DFT results

Within DFT-r2SCAN, an In atom (bonded to 6 O; 2.84 Å from the defect) at interstitial H (charge +1; as a hydroxyl; nearest metals Zn at 2.5 Å, In at 2.8 Å, In at 2.8 Å, Ga at 3.0 Å and In at 3.1 Å) in non-crystalline InGaZnO4 formed by cooling at 270 kelvin per picosecond (remark: not checked against measurements; a learned potential made the glass; without the cell's charged background, about 0.2 eV higher per unit of positive charge; with the core hole its sign may differ) is found to have an initial-state In 1s binding-energy shift (relative to its element's mean in the defect-free film) of -0.24 eV and an initial-state In 1s binding-energy shift (relative to the same atom without the defect) of 0.42 eV.